First-principles data

compound  space group  case  functional  theoretical band gap [eV]  expt.
B3Cd4GdO10  No. 8  -  PBE  1.9  -
skutterudite CeP12Ru4  -  single point on the r2SCAN geometry  r²SCAN0  0.8  optical gap 0.2 eV (filled skutterudite, optical)